According to DFT (r2SCAN), rock salt tin monosulfide has an elastic Debye temperature of 292.3 K. In experiments on SnS (orthorhombic, Pnma), the Debye temperature is 270 K (80 K).
According to SevenNet-0 (machine-learned potential), MgTa2O6 (magnesium tantalate) in P-42_1m, tetragonal has an elastic Debye temperature of 473.3 K.
At the DFT (r2SCAN) level, Pb4SSe2Te in Pmmm, orthorhombic shows an elastic Debye temperature of 202.8 K.
At the DFT-PBEsol level, the sodium titanium oxide Na2TiO3 in Immm, orthorhombic shows an elastic Debye temperature of 702.5 K.
According to DFT-PBEsol, In2GaSb2As in Imm2 has an elastic Debye temperature of 221.8 K.
According to DFT-PBEsol, SiO2 (silica) in Ima2, orthorhombic has an elastic Debye temperature of 397.2 K. As measured, SiO2 (amorphous) has a Debye temperature of 494 K (from elastic constants, Spectrosil fused silica, sound velocities).
According to revPBE, Co (cobalt) in Fm-3m, cubic has an elastic Debye temperature of 493.3 K. When it is measured, the Debye temperature is 410 K (cubic).
According to DFT-PBEsol, zinc blende iron(II) oxide in F-43m, cubic (at the lattice parameters of ZnO) has an elastic Debye temperature of 192.9 K. As measured, unstrained FeO (phase not stated) has a Debye temperature of 360 K (calorimetric, from heat capacity near 40 K, apparently counted per formula unit rather than per atom).